Simulation summary

compound  symmetry  functional  hole eff. mass (directional harmonic avg.) [m₀]
Al<sub>4</sub>P<sub>3</sub>As  R3m, #160  LAK  0.385
Ge<sub>2</sub>S<sub>3</sub>Se  Cm, #8  optB88-vdW  1.590